Computed values

r2SCAN+DMFT at 600 K, paramagnetic, with an assumed rate for phonons run on Sr2NiRh3O8 (R-3m, No. 166), double counting: following, bands: r2scan, kelvin: 600 (remark: with mostly assumed scattering) finished: electrical resistivity at 600 K from dynamical mean-field theory = 1253 μΩ-cm, thermoelectric power calculated within DMFT at 600 K = 55 μV/K
r2SCAN+DMFT at 600 K with a fixed double counting, paramagnetic, with an assumed rate for phonons run on NaCa3Mn4Sn4 (P4mm, No. 99), double counting: fixed, bands: r2scan, kelvin: 600 finished: electrical resistivity at 600 K from dynamical mean-field theory = 615 μΩ-cm, paramagnetic DMFT Seebeck coefficient at 600 K = 31 μV/K